Calculated properties

1. tetragonal strontium hafnate, -1.5% uniaxial strain along [110]: hybrid DFT (HSE06) calculated energy band gap 5.66 eV [expt.: unstrained SrHfO3 (cubic perovskite, Pm-3m): band gap = 6.1 eV]
2. HfTa2VO8 (C222), at 9 GPa: DFT (r2SCAN) cell volume per atom 12.4 Å³ per atom